## rock-salt BaTe
DFT (r2SCAN) results
VRH shear modulus G: 18.07 GPa
Hill Young's modulus E$_H$: 45.27 GPa
C$_{11}$: 72.81 GPa
C$_{12}$: 9.31 GPa
C$_{44}$: 12.16 GPa

## indium gallium aluminum oxide (In$_2$GaAlO$_6$) (No. 146)
SevenNet-l3i5 (machine-learned potential) results
VRH shear modulus G: 76.97 GPa
Hill Young's modulus E$_H$: 202.3 GPa
C$_{11}$: 317.0 GPa
C$_{12}$: 159.2 GPa
C$_{13}$: 110.8 GPa
C$_{33}$: 260.5 GPa